{"formula": "wurtzite GaN", "sg": "P63mc", "case": "As on N's site next to B on Ga's site, charge +2, C1 symmetry, local vibrational mode: the highest of 8", "xc": "DFT-r2SCAN", "¹¹B→¹⁰B isotope shift of the harmonic frequency for the defect's B atom [cm⁻¹]": 28.9}
{"formula": "ordered Hf₀.₅Zr₀.₅O₂", "sg": "Pc", "case": "pair made of a W-for-Hf substitution and interstitial H, polar orthorhombic phase, Hf and Zr in alternate (001) planes, charge 0, C1 symmetry, local vibrational mode: the 2nd highest of 3", "xc": "DFT-r2SCAN", "harmonic frequency shift on replacing the defect's hydrogen with deuterium [cm⁻¹]": -345.4, "ratio of harmonic wavenumbers before and after replacing the H atom in the defect with deuterium": 1.370}
{"formula": "2H-WS₂", "case": "pair made of a C-for-S substitution and a N-for-S substitution, 2H polytype, at the measured lattice, charge -1, C3v symmetry, local vibrational mode: the 3rd highest of 4, 2-fold degenerate", "xc": "DFT-r2SCAN", "harmonic wavenumber shift Δν for ¹⁵N-for-¹⁴N substitution at the defect's nitrogen atom [cm⁻¹]": -21.2}
{"formula": "Ge", "case": "pair made of substitutional C and substitutional N, at the measured lattice, charge -1, C3v symmetry, local vibrational mode: the highest of 3, 2-fold degenerate", "xc": "DFT-r2SCAN", "remark": "a nearby empty level may soften the modes too much; the cell may be too small", "harmonic isotopic shift Δν relative to ¹²C on ¹³C labeling of the defect's C atom [cm⁻¹]": -24.3}
{"formula": "4H-SiC", "sg": "P63mc", "case": "Al on Si's site next to a vacancy of C, 4H polytype, charge -2, Cs symmetry, local vibrational mode: the 3rd highest of 3, mostly of atoms other than the defect's Al, in a phonon gap", "xc": "DFT-r2SCAN", "remark": "its lab check passed, but had no case like this", "¹²C→¹³C isotope shift of the harmonic frequency for one C atom 2.10 Å from the defect's Al [cm⁻¹]": -12.2}
{"formula": "GaAs", "case": "pair made of a B-for-Ga substitution and a Mg-for-Ga substitution, charge -1, Cs symmetry, local vibrational mode: the 3rd highest of 6", "xc": "DFT-r2SCAN", "¹¹B→¹⁰B isotope shift of the harmonic frequency for the defect's B atom [cm⁻¹]": 21.4}
{"formula": "ferroelectric orthorhombic HfO₂", "case": "pair made of a N-for-O substitution and a Si-for-Hf substitution, charge +1, at a 3-fold site of O, C1 symmetry, local vibrational mode: the highest of 3, shared by the defect's N and Si", "xc": "DFT-r2SCAN", "remark": "its lab check passed, but had no case like this", "Δω_harm (²⁸Si→³⁰Si at defect Si) [cm⁻¹]": -11.5, "harmonic wavenumber shift Δν for ¹⁵N-for-¹⁴N substitution at the defect's nitrogen atom [cm⁻¹]": -11.7, "change in harmonic vibrational frequency on ¹⁸O labelling of one ¹⁶O lying 1.67 Å from the Si of the defect [cm⁻¹]": -3.8}
{"formula": "2H-WSe₂", "case": "N-for-Se substitution, 2H polytype, at the measured lattice, charge 0, C3v symmetry, local vibrational mode: the highest of 3", "xc": "DFT-r2SCAN", "harmonic wavenumber shift Δν for ¹⁵N-for-¹⁴N substitution at the defect's nitrogen atom [cm⁻¹]": -18.8}